Calculations on rubidium difluoroiodate (RbIO2F2) (Pca2_1) with r²SCAN yield a rubidium phonon band centre of 77 cm-1, an iodine phonon band centre of 194 cm-1, an oxygen phonon band centre of 404 cm-1 and a fluorine phonon band centre of 233 cm-1. Calculations on Ag3GeSe2S2 (C2) (T/K = 300) with r²SCAN yield a phonon frequency below which 50% of the heat is carried of 21 cm-1 and a phonon frequency below which 90% of the heat is carried of 58 cm-1. Calculations on lithium ditungstate (Li2W2O7) (P-1) with r²SCAN yield a wavenumber ν̃ of the most intense IR line of 627 cm-1, an IR intensity of the most intense mode of 1512 km/mol, a total infrared absorption intensity of 8434 km/mol and a highest polar longitudinal optical phonon frequency of 1000 cm-1. With r2SCAN + SOC, we obtain for conduction-band electrons in TiS5 (Cmcm) (remark: The undoped crystal's own electrons and holes change the coefficient by 10 μV/K or more up to 10¹⁹ per cm³ at 300 K, up to 10²⁰ at 600 K and up to 10²⁰ at 900 K, and the second set's often at heavier doping and lower temperature too. Those values hang on the gap, and on giving electrons and holes the same relaxation time. r2SCAN usually makes a gap too narrow. HSE06 gives these bands a gap of 0.06 eV) a Seebeck coefficient S at T = 900 K and doping concentration 1e+18 cm⁻³ of -10 uV/K, a Seebeck coefficient S at T = 900 K and doping concentration 1e+19 cm⁻³ of -24 uV/K, a Seebeck coefficient S at T = 900 K and doping concentration 1e+20 cm⁻³ of -101 uV/K and a Seebeck coefficient S at T = 900 K and doping concentration 1e+21 cm⁻³ of -67 uV/K.